DFT results

According to transition-state theory on optB88-vdW//r²SCAN+rVV10 (no better than guessing on published processes), the initial uptake of triethylaluminium after the inhibitor aniline (100 Pa; a full layer wherever it stays) on bare Mo(110) vs. a-SiO2 (4.1 OH/nm²) (p_precursor = 10 Pa) (remark: r2SCAN+rVV10 missed its lab check on sticking probabilities; first steps on ideal surfaces, not a film's selectivity; one patch of a glass that a learned potential made; the slab has a lower form; this approach missed its lab check on selectivity) has a log10 of the uptake rate ratio of Mo(110) to SiO2 at 150 °C of -6.6, a log10 of the uptake rate ratio of Mo(110) to SiO2 at 250 °C of -6.7 and a log10 of the uptake rate ratio of Mo(110) to SiO2 at 350 °C of -6.7.
At the r²SCAN level, the Cd_Si defect in tetragonal ordered Ge0.25Si0.75 in P-4m2, No. 115 (ordered alloy, Wyckoff 2g, site coordination 2 Si + 2 Ge, d_avg = 2.38 Å) shows an unpaired-spin count for q = -1 of 1, an unpaired-spin count for q = -2 of 0.0 and a local magnetic moment on the Cd atom in charge state -1, within its PAW sphere of 0.05 Bohr magnetons.